r²SCAN+rVV10 predicts that HfZr3OBr4 [R3m] has a plasmonic FOM (−Re ε/Im ε) at 633 nm of 0.00 and a R(633 nm) of 35 %.

r2SCAN gives La6WO12 [R-3] a volume per atom of 16.0 Å3/atom.

r²SCAN+U gives ScAlMoO6 [P312] a bulk modulus B_0 of 188 GPa.

r²SCAN+rVV10 gives RbVCl3F3 [P1] (NSP calculation) a theoretical density of 2.97 g/cm3 and a cohesion energy of 3.87 eV atom⁻¹.

HSE06 gives SrHF [F-43m] a computed smallest direct gap of 6.01 eV.

r2SCAN gives half-Heusler ScRhTe (temperature: 300, carriers: electrons, doping: 19) an AMSET electron mobility along the second-best axis at 300 K of 118 cm² V⁻¹ s⁻¹, an electron conductivity σ_n at 300 K (10¹⁹ electrons/cm³, AMSET) of 182 S/cm, a conduction-band deformation potential of 2.1 eV, an AMSET input high-frequency relative permittivity of 15.1, an AMSET input static dielectric constant ε_0 of 20.3 and a polar phonon effective energy ħω_eff of 29 meV.

r²SCAN+rVV10 gives Li5Sr2Sb4 [Immm] a theoretical density of 4.36 g/cm3, a cohesion energy of 2.95 eV atom⁻¹ and a total DOS at the Fermi energy of 0.303 per eV per atom.

r²SCAN, with a core hole predicts that LiAu3 [Pm-3m] (element: Au) has a mean Au 4f7/2 core-level binding energy from core-hole calculations of 84.14 eV and a range of Au 4f7/2 core-level binding energies across sites of 0.00 eV.

PBEsol gives Y6Ir2Br7 [C2/m] a theoretical density of 5.96 g/cm3 and a total DOS at the Fermi energy of 0.43 per eV per atom.

the Bethe-Salpeter equation (on r²SCAN's bands) predicts that RbAsF6 [R-3] has a total oscillator strength of the first bright excitonic transition of 2.00 per nm³, a singlet–triplet exchange splitting of the lowest exciton of 426.6 meV, a f_osc (first bright exciton, optimal polarization) of 3.0 per nm³, an E_b^BSE (lowest singlet exciton) of 3.547 eV and an energy separation from S_1 to the first bright excitonic state of 1082 meV.

phonons alone in PBEsol, at 300 K predicts that BaZnSn [P63/mmc] has an electron λ_mfp(300 K) of 11.1 nm.

PBEsol with the coupling to phonons gives MoTc2Al [Fm-3m] a Sommerfeld coefficient of 11.31 mJ/(mol K²).

r2SCAN gives Y3PbN [Pm-3m] a theoretical density of 7.26 g/cm3, an E_hull (compound itself excluded from the hull) of 60 meV/atom, a cohesion energy of 5.11 eV atom⁻¹ and a total DOS at the Fermi energy of 0.57 per eV per atom.

r2SCAN gives Li3Cu2P2 [R-3m] a r2SCAN square-wire resistivity ρ (w = 8 nm, T = 300 K) of 17.8 μΩ cm and a weight resistivity due to phonon scattering (T = 300 K) of 37.7 μΩ cm g/cm³.

r²SCAN+rVV10 gives spinel ZnGa2O4 [Fd-3m] a theoretical density of 6.23 g/cm3, an E_hull (compound itself excluded from the hull) of -60 meV/atom and a cohesion energy of 4.80 eV atom⁻¹. When it is measured, the density is 6.08 g/cm³ (spinel, X-ray density).

r²SCAN+rVV10 gives Sr2PbSe2S [Imm2] a theoretical density of 5.45 g/cm3 and a cohesion energy of 4.41 eV atom⁻¹.

r2SCAN predicts that KNO3 [P63mc] has a computed bandgap of 3.37 eV.

r²SCAN+rVV10 gives AgAsSe [P-3m1] a theoretical density of 5.87 g/cm3, an E_hull (compound itself excluded from the hull) of 101 meV/atom, a cohesion energy of 2.98 eV atom⁻¹ and a total DOS at the Fermi energy of 0.02 per eV per atom.

r2SCAN gives Sr2Ag3Sb [P-6m2] a volume per atom of 27.7 Å3/atom.

HSE06+D3 gives PSI [Ama2] a computed bandgap of 2.17 eV.

r²SCAN+rVV10 predicts that Tl2SeO4 [Pnma] has a theoretical density of 7.23 g/cm3, an E_hull (compound itself excluded from the hull) of -38 meV/atom and a cohesion energy of 3.62 eV atom⁻¹. Experimentally, it has a density of 6.875 g/cm³.

PBEsol predicts that Li2AgIn [F-43m] has an ω_log of 12.1 meV, an intrinsic London penetration depth of 31 nm, a clean-limit coherence length of 7611 nm and an electron–phonon coupling constant times mean square phonon energy of 169 meV².

r²SCAN+rVV10 gives La3CuCl3 [Pm-3m] a volume per atom of 29.1 Å3/atom.

r2SCAN gives LiBaIn3 [I-4m2] a highest zone-centre vibrational wavenumber excluding the longitudinal-optical (LO) shift of 278 1/cm, a lowest optical phonon frequency of 51 1/cm and a vibrational frequency of barium moving in phase with its own copies of 72 1/cm.